Simulation summary

(001) monoclinic Rh2AsSb surface (P2_1/c), 5.8 Å thick layer; EV93; work function 4.22 eV
orthorhombic SrHfO3 (Pnma), point defect In_Hf, on 1 of 8 sublattice sites; r²SCAN (remark: doubtful); ΔE_sub 8.35 eV
orthorhombic CdZnS2 (Pmm2), point defect Se_S (next to 4 Cd), on 1 of 12 sublattice sites; M06-SX; calculated largest gap near EF 2.408 eV; calculated electronic gap between occupied and empty levels 2.408 eV
monoclinic Zr2TaTe6 (C2/m), atomically thin sheet, 1 monolayer; r2SCAN+D3(BJ); formation enthalpy -0.71 eV atom⁻¹
cubic Sc4Ir7Ge6 (Im-3m), point defect Ti_Sc, on 1 of 8 sublattice sites; HISS; density of states within about 0.4 eV of the Fermi energy 0.331 states/eV per atom
(101) tetragonal Ba2Sr4Bi3O2 surface (I4/mmm), 9.9 Å thick layer; PBEsol; density of states within about 0.2 eV of the Fermi energy 0.703 states/eV per atom
monoclinic WMo3S6Te2 (Pm), neutral point defect H_i, supercell size: 24 atoms, reference: pure elements; r2SCAN+rVV10; formation energy E_f 1.28 eV
hexagonal BaAlGe (P6_3/mmc), point defect La_Ba (site 1 of 2), on 1 of 16 sublattice sites; PET-OMat-S (machine-learned potential); ΔE_sub -0.27 eV